{"compound": "TiAlN2", "space_group": "I41/amd", "system": "I trapped at a vacancy of Ti, I next to 6 N and 3 Ti, one Al atom moved from its own site to a site of Ti, including the vacancy's formation, I taken from I2 gas, removed Ti referred to the pure element", "method": "r²SCAN", "remark": "not checked against measurements", "solution energy E_sol excluding zero-point energy [eV]": 12.66, "solution energy E_sol including zero-point energy [eV]": 12.70}
{"compound": "non-crystalline SiOₓ of composition x = 1.75 (Si40O70 cell)", "system": "one triplet O2 molecule, site of lowest insertion energy in one supercell, nearest atom of the unperturbed glass 3.24 Å from its center, tightest contact O–O 3.17 Å", "method": "r2SCAN on r2SCAN+rVV10 geometries", "remark": "not checked against measurements; the glass is a bond-switching model; the search can miss sites where the gas takes an electron or reacts", "solution energy (relative to the free gas, negative if bound) [eV]": -0.12}
{"compound": "TiSi2", "space_group": "No. 63", "system": "He_{i} defect, lowest-energy site, He coordinated by 5 Si, relative to He gas", "method": "PBEsol on rescaled r2SCAN geometries", "remark": "not checked against measurements", "solution energy E_sol excluding zero-point energy [eV]": 3.83, "dissolution energy with r2SCAN zero-point correction [eV]": 3.97}
{"compound": "Mo2C", "space_group": "No. 60", "system": "La_{Mo} defect", "method": "PBEsol on r2SCAN geometries", "remark": "not checked against measurements", "solution energy of La relative to bulk La and bulk Mo [eV]": 3.28}
{"compound": "interstitially incorporated Sn in H-containing amorphous SiBCN (8% H)", "system": "q = 0, ensemble mean over amorphous models, lowest-energy site in each", "method": "DD-PBE0 on r2SCAN geometries", "remark": "not checked against measurements; the glass is a bond-switching model; the guest binds to a flaw of the glass in some cells; the glass settled further in some cells", "solution energy relative to a free Sn atom [eV]": -2.75}
{"compound": "Ir atom inserted into amorphous Hf2Si2O5N2", "system": "q = 0, ensemble mean over amorphous models, lowest-energy site in each", "method": "PBEsol on r2SCAN geometries", "remark": "not checked against measurements; a learned potential made the glass", "solution energy with respect to elemental bulk Ir [eV]": 3.00, "solution energy relative to a free Ir atom [eV]": -5.37}
{"compound": "WN", "space_group": "No. 221", "system": "Ca_{W} defect", "method": "r²SCAN", "remark": "not checked against measurements", "solution energy of Ca relative to bulk Ca and bulk W [eV]": 2.51}
{"compound": "Ir atom inserted into amorphous Si2N2O", "system": "defect charge +1, E_F at mid-gap, mean over cells (lowest-energy site in each)", "method": "HSE06 on r2SCAN geometries", "remark": "not checked against measurements; a learned potential made the glass; the guest binds to a flaw of the glass in some cells", "solution energy relative to a free Ir atom [eV]": -2.81}
{"compound": "MoSi2", "space_group": "No. 139", "system": "In_{Mo} defect", "method": "r²SCAN", "remark": "not checked against measurements; may not be converged with the cell's size", "solution energy of In relative to bulk In and bulk Mo [eV]": 5.64}
{"compound": "Mo3Al", "space_group": "No. 223", "system": "Mg_{Mo} defect, chemical-potential range limited by precipitation of the pure elements or by vacancies forming spontaneously, without other compounds as competing phases", "method": "RPBE on r2SCAN geometries", "remark": "not checked against measurements", "solution energy of Mg under Mo-rich conditions, relative to bulk Mg [eV]": 1.77, "solution energy of Mg under Al-rich conditions, relative to bulk Mg [eV]": 1.46}
{"compound": "NbSi2", "space_group": "P6222", "system": "Ta on Si's site", "method": "optB86b-vdW on r2SCAN geometries", "remark": "not checked against measurements", "solution energy of Ta relative to bulk Ta and bulk Si [eV]": 1.96}
{"compound": "Ti3SiC2", "space_group": "No. 194", "system": "Mn_{Ti} defect, lowest-energy inequivalent site", "method": "RPBE on r2SCAN geometries", "remark": "not checked against measurements", "solution energy of Mn relative to bulk Mn and bulk Ti [eV]": 1.72}
{"compound": "an extra Zn atom in amorphous Si2N2O", "system": "charge 0, mean over cells' lowest sites", "method": "r²SCAN", "remark": "not checked against measurements; a learned potential made the glass; the guest binds to a flaw of the glass in some cells; the glass settled further in some cells", "solution energy with respect to elemental bulk Zn [eV]": 0.79, "solution energy relative to a free Zn atom [eV]": -0.68}
{"compound": "Ru2Al3", "space_group": "I4/mmm", "system": "Na on Al's site, the lowest of the inequivalent sites", "method": "RPBE on r2SCAN geometries", "remark": "not checked against measurements", "solution energy of Na relative to bulk Na and bulk Al [eV]": 3.57}
{"compound": "RuAl", "space_group": "No. 221", "system": "Cd_{Al} defect", "method": "RPBE on r2SCAN geometries", "remark": "not checked against measurements", "solution energy of Cd relative to bulk Cd and bulk Al [eV]": 3.02}
{"compound": "Nb2N", "space_group": "P-31m", "system": "interstitial Cd", "method": "r²SCAN", "remark": "not checked against measurements", "Cd defect formation energy (reference: elemental bulk Cd) [eV]": 7.32}